formula, space group, functional, remark, ΔEf [eV/atom], expt.
Pb₅InFe₆, #44, r²SCAN, -, 0.3, -
Sc2GaP, R-3m, r2SCAN+SOC, -, -1.1, -
Cu₄Cd₄As₃P, #107, HSE, -, -0.1, -
BaZn2Ge2, I4/mmm, mBEEF, -, -0.4, -
Hf₂SrBaO₆, #146, LDA, -, -3.7, -
FeTiB₂, #38, optB88-vdW, doubtful: it includes the strain energy of another functional's geometry, -0.6, -
AgLaSrSeTe₂, #63, PET-OMat-S (machine-learned potential), -, -1.4, -
HfO₂, #205, OFR2, -, -3.5, HfO2 (phase not stated): formation enthalpy = -271.5 kcal/mol (298 K)
VNbC, #65, GGA-PBEsol, -, -0.5, -
Li3SbSe3S, Cm, LDA, -, -0.8, -
GaCdSbTe, #160, PET-MAD-S 1.6 (machine-learned potential), -, -0.4, -
PtSr₃O₄, #139, GGA-PBEsol, doubtful: two programs disagree under PBEsol, -2.2, -
MgBa₂H₆, #164, PBEsol+D3(BJ), -, -0.7, -
Zn₆SeTe₅, #25, r²SCAN, -, -0.6, -
ZnCaSiTe₄, #82, GGA-PBEsol, -, -0.5, -
Nb₂VZrN₄, #25, vdW-DF3-opt1, doubtful: it includes the strain energy of another functional's geometry, -1.5, -
SiSTe, #14, rVV10, -, -0.3, -
KO₄Cl, #121, MS2, -, -0.7, KO4Cl (Pnma): formation enthalpy = -432.8 kJ/mol (298.15 K)
GeCO₂Cl, #12, r²SCAN, -, -1.1, -
InZn₂Ca₂, #71, GGA-PBEsol, -, -0.3, -
ordered SiS₀.₅Te₁.₅, #8, vdW-DF2, -, -0.1, -
GaIn₅As₆, #157, LDA, doubtful: it includes the strain energy of another functional's geometry, -0.2, -
Si6CSn4Ge, P1, GGA-PBEsol, -, 0.2, -
cotunnite-type CaF₂, -, GGA-PBEsol, -, -3.9, CaF2 (Fm-3m): formation enthalpy = -1228 kJ/mol (298 K)